First-principles data

Crystal; Symmetry; Case; Functional; Remark; Result
bare (110) face of NiAl; -; "surface Al atom (bonded to 6 Ni and 4 Al, and to O of the adsorbate; 0.1 Å above the adsorbate-free surface's top heavy atom; one of 4 alike) beside reacted O2 (split into 2 × O (on Al and Ni)), surface concentration Γ = 1.08 nm⁻²"; r²SCAN ΔSCF on r²SCAN+rVV10 geometries; "its lab check passed, but had no case like this; other products may be lower"; "core-level Al 2p3/2 binding-energy shift (relative to the substrate's own line) 0.29 eV; initial-state part of the Al 2p3/2 shift (relative to the substrate's own line) 0.31 eV; final-state (screening) part of the Al 2p3/2 shift (relative to the substrate's own line) -0.02 eV"
reaction 6 AlH3(N(CH3)3)(g) + 1/2 [ScCl3]2(g) → Al3Sc(s) + 3 AlCl(g) + 6 N(CH3)3(g) + 9 H2(g); -; -; r²SCAN+rVV10//rev-vdW-DF2; this method missed its lab check, putting depositions too far uphill; "electronic reaction energy 6.12 eV; reaction free energy with each gas at 1 bar (200 °C) -1.17 eV; reaction free energy with each gas at 1 bar (300 °C) -2.57 eV; reaction free energy with each gas at 1 bar (400 °C) -3.99 eV"
uncovered, distorted (100) face of TaN in its cubic phase; -; N atom (bonded to 2 C, and to Ta of the surface) of intact adsorbed pyridine, surface concentration Γ = 0.65 nm⁻²; r²SCAN+rVV10; "the thin slab distorts; the surface is metastable, as it has a lower form"; "bond length N-C 1.41 Å; bond length N-Ta (to the surface) 2.14 Å; height above the adsorbate-free surface's top heavy atom 1.5 Å"
SiH3F on the (110) surface of molybdenum; -; -; optB88-vdW//rev-vdW-DF2; the same calculation in rev-vdW-DF2 missed its lab check; "adsorption energy (negative if bound) -2.30 eV; formation energy (against HF(g), SiH4(g) and H2(g)) -3.47 eV"
bare Ru(0001); -; "H2O adsorbed on a full inhibitor layer of (dimethylamino)trimethylsilane (bound by SiMe3(NMe2) → SiC5H14N* + ½ H2; 1.9 per nm²), 1.57 nm² cell"; r²SCAN+rVV10; this method missed its lab check on layers' densities and losses; molecular adsorption energy (negative if bound) -0.56 eV
polar orthorhombic Hf0.5Zr0.5O2 (space group 29) with cation-site Ga at 6.25% and compensating O vacancies on 1.56% of the O sublattice; -; film constrained in plane to the (001) net of the polar phase, biaxially strained by +1%, own lowest-energy orientation, alloy modeled by one Hf15Zr15Ga2O63 SQS; HSE06 on r²SCAN+rVV10 geometries; not checked against measurements; energy relative to the polar Pca21 film -3.9 meV per formula unit
a-SiO2 with a surface OH coverage of 4.1 per nm²; -; "reaction O-H* + Ru(EtCp)2 → O-Ru(EtCp)* + EtCpH (Ru(EtCp)2 = bis(ethylcyclopentadienyl)ruthenium) at a full inhibitor layer of butanoic acid (bound by nPrCOOH + OH* → C4H7O2* + H2O; 3.4 per nm²), simulation cell cross-section 1.45 nm²"; r²SCAN+rVV10; "one patch of a glass that a learned potential made; the slab has a lower form"; "reacting H-C distance at the transition state 1.37 Å; reacting Ru-O distance at the transition state 2.26 Å; reacting O-H distance at the transition state 1.31 Å; reacting Ru-C distance at the transition state (shortest of 5) 2.37 Å; reacting Ru-C distance at the transition state (longest of 5) 3.25 Å"
dissociative electron attachment to gas-phase OsOCl2 yielding O⁻ and OsCl2; -; -; r²SCAN-D4//ωB97X-D3(BJ); not checked against measurements; thermochemical threshold energy at 0 K 4.74 eV
ZrN; No. 225; vacancies created by randomly removing N atoms, concentration 6% on the nitrogen sublattice, 2.9 per 100 sites overall; GGA-PBEsol; -; "density 7.32 g/cm³; volume change from the perfect crystal with as many sites (uncertain by 0.5 points or more) 0.2 %"
the reaction CH2CH(O)CHCH* → CH2CH(O)CHC* + H* on Ir(111); -; -; RPBE//rev-vdW-DF2; -; activation barrier from the adsorbed reactant 0.17 eV
interstitial Li in amorphous Y2Si2O7; -; in charge state +1, E_F = (E_VBM + E_CBM)/2, averaged over the most favourable site per cell; DD-PBE0 on r²SCAN geometries; "not checked against measurements; a learned potential made the glass; the glass settled further in some cells"; solution energy (against a free Li atom) -4.11 eV
amorphous InGaZnO_x (In/Ga/Zn molar ratio 1/3/2); -; "In atom (bonded to 6 O; 3.87 Å from the defect) at an O vacancy holding two H (charge 0; as two H on metals; the missing O was bonded to 1 Ga and 3 Zn; nearest metals Ga at 1.8 Å, Zn at 2.0 Å, Zn at 2.2 Å, Zn at 2.2 Å and Ga at 3.0 Å)"; r²SCAN; "such values missed their lab check, which had only other elements; a learned potential made the glass; the sign means little, as η is near 1"; "quadrupole coupling C_Q of ¹¹⁵In 178 MHz; field-gradient asymmetry η 0.93"